First-principles data

[r2SCAN+rVV10] a free-standing (100) film of 6 cation layers cut from polar orthorhombic (Pca21) ZrO2, polar axis c, with 2 × (O added as a peroxide) on each face per 26 Å² cell (remark: not checked against measurements): diagonal component of the surface stress tensor along the 5.06 Å cell edge (tension positive) = -1.43 N/m, surface stress σs perpendicular to the 5.06 Å cell vector (negative if compressive) = -1.54 N/m, absolute in-plane shear surface stress parallel to the 5.06 Å cell edge = 2.76 N/m
[r2SCAN+rVV10] isolated slab with 4 metal-atom layers built from bulk P42/nmc Hf0.5Zr0.5O2 in the (110) orientation, indexed on a 3.6 × 3.6 × 5.2 Å cell, Hf and Zr in alternate planes, with 2 H2O taken up on each face per 26 Å² cell (remark: not checked against measurements): diagonal component of the surface stress tensor along the 5.06 Å cell edge (tension positive) = -0.85 N/m, surface stress σs perpendicular to the 5.06 Å cell vector (negative if compressive) = 0.12 N/m, absolute in-plane shear surface stress parallel to the 5.06 Å cell edge = 0.01 N/m